compound; space group; method; hole eff. mass (directional harmonic avg.) [m_0]
rhombohedral H₆SeSBr₂; R3m, No. 160; DFT-LDA; 0.788